Computed values

Q: What does DFT (r2SCAN) give for Ag3La4Pd (P4/mmm)?
A: The volume is 27.0 Å³ per atom.

Task: estimate the HSE06+D3(BJ) result for ordered LuSBr0.5I0.5 (Pmm2).
Answer: volume 28.7 Å³ per atom